{"compound": "barium selenate", "space_group": "Pnma", "method": "HSE06", "energy of formation [eV per atom]": -1.8, "expt.": "formation enthalpy = -1146.4 kJ/mol (single crystal, 298.15 K)"}
{"compound": "ScNi₄Sb", "space_group": "F4̄3m", "method": "r2SCAN", "largest atomic moment [μB]": 0.26, "magnetisation [T]": 0.12, "size of the spin polarisation at Fermi level [%]": 31, "lead of parallel spins over the best other order [meV per magnetic atom]": 1.8}
{"compound": "MgNiF₆", "space_group": "R3̄", "method": "r²SCAN+U", "density [g/cm³]": 3.73, "energy above competing phases [meV/atom]": -45}
{"compound": "ilmenite-type TlSbO₃", "space_group": "R3̄", "method": "HSE06 with spin-orbit coupling", "excess of the least direct gap over the band gap with spin-orbit coupling in HSE06 [eV]": 0.22}
{"compound": "CuMnO₄", "space_group": "Cmcm", "method": "r2SCAN", "density [g/cm³]": 4.43, "energy above competing phases [meV/atom]": 111, "cohesive energy [eV/atom]": 4.24, "states at Fermi level [per eV per atom]": 0.15}
{"compound": "Mg2SnSe4", "space_group": "I-4", "method": "HSEsol", "calculated least direct gap [eV]": 2.32, "density [g/cm³]": 4.21, "energy above competing phases [meV/atom]": 53}
{"compound": "BaCaBe4N4", "space_group": "I422", "method": "HSE06", "calculated least direct gap [eV]": 2.83}
{"compound": "Na₂PtGa", "space_group": "P6₃/mmc", "method": "r²SCAN+rVV10", "energy of formation [eV per atom]": -0.4}
{"compound": "LaPt2Ge2", "space_group": "P21/c", "method": "r2SCAN", "net moment [μB per atom]": 0.0}
{"compound": "CONS", "space_group": "C2/c", "method": "r²SCAN+D4", "volume [Å³ per atom]": 16}
{"compound": "magnesium sulphate", "space_group": "I4̄", "method": "r2SCAN", "energy of formation [eV per atom]": -2.1, "expt.": "MgSO4 (orthorhombic): formation enthalpy = -1284.9 kJ/mol, or -2.2195 eV/atom (298 K)"}
{"compound": "BaCoF₅", "space_group": "P2₁", "method": "r2SCAN", "net moment [μB per atom]": 0.0}
{"compound": "Ba₂TiVO₆", "space_group": "Fm3̄m", "method": "r2SCAN", "calculated band gap [eV]": 0.0}
{"compound": "KFeO₃", "space_group": "P4mm", "method": "r2SCAN", "largest atomic moment [μB]": 2.07, "magnetisation [T]": 0.57, "size of the spin polarisation at Fermi level [%]": 17, "lead of parallel spins over the best other order [meV per magnetic atom]": 4}
{"compound": "CrVN₂", "space_group": "P6̄m2", "method": "PBE", "shear modulus [GPa]": 244.9, "Young's modulus [GPa]": 593}
{"compound": "Ag2AlCrO4", "space_group": "P-3m1", "method": "r²SCAN+U", "net moment [μB per atom]": 0.0}
{"compound": "MnPd2F6", "space_group": "Aea2", "method": "r²SCAN+U", "calculated least direct gap [eV]": 1.54}
{"compound": "K₂HgI₄", "space_group": "Fd3̄m", "method": "r²SCAN+rVV10", "net moment [μB per atom]": 0.0}
{"compound": "CeRh₆Sb", "space_group": "Fm3̄m", "method": "PBE", "energy of formation [eV per atom]": -0.4}
{"compound": "Cs₂BaVI₆", "space_group": "P31c", "method": "PBE", "largest atomic moment [μB]": 2.63, "magnetisation [T]": 0.07, "lead of parallel spins over the best other order [meV per magnetic atom]": 0.0}
{"compound": "Al2Se3", "space_group": "P21", "method": "HSEsol", "net moment [μB per atom]": 0.0}
{"compound": "NbBeB", "space_group": "Pmma", "method": "r2SCAN", "net moment [μB per atom]": 0.0}
{"compound": "MnSeS", "space_group": "F-43m", "method": "r²SCAN+rVV10", "largest atomic moment [μB]": 3.05, "magnetisation [T]": 0.00, "lead of parallel spins over the best other order [meV per magnetic atom]": -19}
{"compound": "CaY₂Te₄", "space_group": "C2/m", "method": "HSE06", "calculated band gap [eV]": 1.5}